Calculated properties

r²SCAN+rVV10 run on NaSrYCl6 in P-31c finished: theoretical Eg = 5.34 eV
r²SCAN+rVV10 run on Tl3TaSe2S2 in Fmm2 finished: distance between the nearest tantalum and sulfur atoms = 2.26 Å, distance between the nearest tantalum and selenium atoms = 2.41 Å, distance between the nearest thallium and sulfur atoms = 3.09 Å
r²SCAN+rVV10 run on PbPdBr5 in C2/c finished: electric field gradient Vzz at Pb = 19.6 ×10²¹ V/m², EFG asymmetry parameter η at the Pb site = 0.52
r²SCAN run on TaRh3Zn2 in Cmmm finished: elastic constant C44 = 106 GPa, elastic constant C55 = 101 GPa, elastic constant C66 = 43.2 GPa
r²SCAN shifted to the HSE06 gap run on AgPuF5 in C2/c finished: long-wavelength index of refraction = 1.73, ion-clamped dielectric constant = 3.00, refractive index n (λ = 589 nm) = 1.78, Δn (long-wavelength limit) = 0.099, birefringence at 589 nm = 0.147, Abbe number Vd = 13
r²SCAN run on Cu5Au2Al2 in C2/m finished: shortest Cu–Cu distance = 2.39 Å, distance between the nearest copper and aluminum atoms = 2.45 Å, distance between the nearest copper and gold atoms = 2.57 Å
r²SCAN+U+rVV10 run on Ba2CoCl6 in P21/c finished: magnetization M = 0.00 μB/atom
r²SCAN+rVV10 run on MnTaSe4 in P2/m finished: enthalpy of formation = -0.79 eV atom⁻¹
r²SCAN+SOC run on K2Cd3Te4 in Pnma finished: r2SCAN band gap with spin-orbit coupling = 1.86 eV [measured: K2Cd3Te4 (phase not stated): band gap = 2.26 eV]
r²SCAN+rVV10 run on C20H36I2N4NiO2 in P-1 finished: elastic constant C24 = 1.2 GPa, elastic constant C25 = 0.8 GPa, elastic constant C26 = 1.4 GPa, elastic constant C34 = -5.6 GPa, elastic constant C35 = -1.0 GPa, elastic constant C36 = 0.2 GPa
r²SCAN run on Cr3Rh4Si in I4/mmm finished: magnetization M = 0.00 μB/atom
HSE06 run on CsNa2Tl3Cl6 in C2/m finished: theoretical minimum direct band gap = 4.18 eV, theoretical band-gap energy (incl. SOC) = 3.96 eV, theoretical direct band gap with SOC = 3.99 eV
r²SCAN run on Al2SiO5 in Pnnm finished: electric field gradient Vzz at Si = 1.83 ×10²¹ V/m², EFG asymmetry parameter η at the Si site = 0.52
r²SCAN run on Co2SbAs in Pmmn finished: ρλ figure of merit along the worst transport axis = 17.8 ×10⁻¹⁶ Ω m²
r²SCAN run on Zr2Ir2BiAs in Pm finished: average net Bader charge per Zr atom = 1.71 e, average net Bader charge per Ir atom = -1.48 e, average net Bader charge per Bi atom = -0.04 e, average net Bader charge per As atom = -0.41 e
r²SCAN run on MgS in R3m finished: E_above_hull = 24 meV per atom, cohesive energy per atom = 3.98 eV atom⁻¹, mass per unit volume = 2.06 g/cm^3 [measured: MgS (Fm-3m): cohesive energy = 739 kJ/mol, or 3.83 eV per atom (heats of formation); MgS (cubic, Fm-3m): density = 2.68 g/cm³ (298 K)]
r²SCAN shifted to the HSE06 gap run on PaO(OH)Se in P2_1/m finished: theoretical energy difference ΔE (absorption onset minus band gap) = 0.11 eV, energy at which direct absorption first reaches 10 per micrometre = 1.58 eV, direct contribution to the absorption coefficient at 589 nm = 22 per μm, η_max of an ideal 0.5 μm thick solar cell (direct transitions only) = 29.8 %
r²SCAN+rVV10 run on SrCaZnSbAs in Cmc21 finished: effective electron mass in the a direction = 0.14 m_0, electron effective mass along c = 0.47 m_0, electron effective mass along [010] = 1.1 m_0
r²SCAN+rVV10 run on C2H6N8O3Pb in P2_1/c finished: elastic constant C44 = 14.5 GPa, elastic constant C55 = 15.5 GPa, elastic constant C66 = 5.9 GPa, elastic constant C15 = -4.3 GPa, elastic constant C25 = -11.5 GPa, elastic constant C35 = -21.5 GPa
r²SCAN+rVV10 run on BaAgAuSnSe4 in C2 finished: elastic constant C44 = 12.0 GPa, elastic constant C55 = 12.8 GPa, elastic constant C66 = 11.3 GPa, elastic constant C15 = -12.8 GPa, elastic constant C25 = 0.5 GPa, elastic constant C35 = -7.6 GPa
r²SCAN run on BaZnIn2Sn in I4mm finished: intensity reflection coefficient at 450 nm = 64 %, intensity reflection coefficient at 550 nm = 59 %, intensity reflection coefficient at 633 nm = 59 %, intensity reflection coefficient at 650 nm = 59 %
HSE06 run on SiSe in Cmc2_1 finished: theoretical Eg = 1.02 eV
r²SCAN+SOC run on C26H34Cl2N6O4 in P-1 finished: r2SCAN band gap with spin-orbit coupling = 3.32 eV
HSE06 run on YSc3Sb4 in Cmmm finished: theoretical Eg = 0.00 eV